Simulation summary

| compound | symmetry | case | theory | remark | result |
|---|---|---|---|---|---|
| CaB4O6F2 | P-1 | electrons | r2SCAN + SOC | - | S (900 K, doping 1e+18 cm⁻³) -585 μV K⁻¹; S (900 K, doping 1e+19 cm⁻³) -387 μV K⁻¹; S (900 K, doping 1e+20 cm⁻³) -199 μV K⁻¹; S (900 K, doping 1e+21 cm⁻³) -58 μV K⁻¹ |
| tetragonal InAlP2 | P-4m2 | - | DFT-r2SCAN | - | thermal pressure coefficient along the a axis at 300 K 0.99 MPa/K; compressive thermal stress along b per unit temperature rise in a fixed cell at 300 K 0.99 MPa/K; ∂P_c/∂T at constant strain at 300 K 1.0 MPa/K |
| tetragonal FeGeAsO | P4/nmm | - | r2SCAN+rVV10 | has imaginary modes; without LO-TO splitting | maximum zone-center phonon frequency (no LO-TO splitting) 468 cm^-1 |
| cubic Zn4TeSe3 | P-43m | electrons in the conduction band | HSE06 + SOC | - | S (300 K, doping 1e+18 cm⁻³) -246 μV K⁻¹; S (300 K, doping 1e+19 cm⁻³) -89 μV K⁻¹; S (300 K, doping 1e+20 cm⁻³) -24 μV K⁻¹ |
| hexagonal actinium chloride (AcCl3) | P6_3/m | - | r2SCAN+rVV10 | - | shortest Ac–Cl distance 3.02 angstrom |
| trigonal CsSb(PO4)2 | P-3 | at 600 K | DFT-r2SCAN | - | phonon frequency below which 50% of the heat is carried for a grain size of 100 nm 80 cm^-1; phonon frequency below which 90% of the heat is carried for a grain size of 100 nm 407 cm^-1 |
| SrGa2Te4 | I422 | holes | HSE06 + SOC | - | S (300 K, doping 1e+18 cm⁻³) 414 μV K⁻¹; S (300 K, doping 1e+19 cm⁻³) 225 μV K⁻¹; S (300 K, doping 1e+20 cm⁻³) 85 μV K⁻¹; S (300 K, doping 1e+21 cm⁻³) 44 μV K⁻¹ |
| SrCa(O2)2 | C2 | - | DFT-r2SCAN | - | largest longitudinal piezoelectric stress constant 0.12 C/m²; maximum d_33 over all directions 1.1 pC/N; maximum shear piezoelectric coefficient d 2.0 pC/N; hydrostatic piezoelectric strain coefficient (magnitude) 1.0 pC/N; maximum longitudinal piezoelectric voltage coefficient g_33* 15.0 mV m/N; maximum thickness-mode electromechanical coupling coefficient k_t² 0.1 % |
| Ti2S | Pnnm | - | DFT-r2SCAN | - | maximum phonon wavenumber 421 cm^-1; mean phonon frequency 264 cm^-1; Debye temperature from the first moment of the phonon density of states 506 K; widest phononic band gap 0 cm^-1; E_ZPE 49.1 meV/atom; constant-volume specific heat (Cv, 298 K) 0.508 J/g·K |
| trigonal SrTiTeO6 | P312 | - | DFT-r2SCAN | signs depend on the cell's orientation | ionic Pockels tensor component r22^ion -3.32 pm/V; ionic Pockels tensor component r41^ion 0.78 pm/V |
| cubic lithium zinc nitride (LiZnN) | F-43m | - | DFT-r2SCAN | - | clamped-ion dielectric permittivity ε(∞) 6.44; vibrational part of the static dielectric constant 8.13; optical index n 2.54; birefringence Δn 0.000; sub-bandgap reflectance 0.189; electronic contribution to the polarizability 4.42 Å³ per formula unit |
| orthorhombic Cd2OSe | Cmc2_1 | - | DFT-r2SCAN | without LO-TO splitting | maximum zone-center phonon frequency (no LO-TO splitting) 451 cm^-1 |